Simulation summary

Calculations on Al1 S4 Sr1 V1 (#125) with DFT-HSE06 yield an atomic volume of 24.2 A^3/atom.
With r²SCAN+D3(BJ)-ATM, we obtain for a (11-20) slab of As1 C1 Nb1 Ti1 (#164) (6.5 Å thick layer) a theoretical bandgap energy of 0.00 eV.
With DFT-r2SCAN, we obtain for a slab model of the (100) surface of Pt1 S1 Si1 (approximately 9 Å thick, with Te on the outermost S sites) an ionization energy of 5.05 eV.
Calculations on a neutral Cu vacancy in Ag3 Cu1 (#129) (32-atom supercell) with DFT (LDA) yield a N(E) within ~0.4 eV of EF of 0.284 states/eV per atom.
With DFT-r2SCAN, we obtain for C5 Ta3 Ti1 V1 (#107) an atomic volume of 10.6 A^3/atom.
Calculations on Bi substituting for Sn (site 2 of 3) in La2Pt3AgSn4 (P-4m2) (1 in 16) with MS-PBEl (remark: doubtful: it includes the strain energy of another functional's geometry) yield a substitutional energy of 0.96 eV.
Calculations on a (0 1 0) slab of Ag1 Pd1 S4 (#13) (7.7 Å thick layer) with DFT-HSE06 yield a WF of 5.50 eV.
Calculations on Ge1 S1 Se1 (#14) with DFT (LDA) yield a CBM effective mass of 0.77 mₑ.
Calculations on Co2 Mo1 (#194) with MS1 yield a N(E) within ~0.4 eV of EF of 1.346 states/eV per atom.
Calculations on Ga1 Mg1 (#187) with mBEEF yield a N(E) within ~0.4 eV of EF of 0.339 states/eV per atom.
With HISS, we obtain for Os substituting for Ru in H4 Mg2 Ru1 (#63) (site fraction 1/8) a theoretical largest energy gap near the Fermi level of 2.000 eV and a theoretical gap between the highest occupied and lowest unoccupied levels of 2.000 eV.
Calculations on a (1 0 0) slab of Ca1 I4 Tl2 (#12) (6.5 Å thick layer) with optB88-vdW yield an electron affinity χ of 3.20 eV.